According to the RPA on two polymorphs (on r²SCAN's orbitals), NiAs-type rhodium monotelluride has a ΔE_RPA (this structure minus the other) of 53 meV per atom.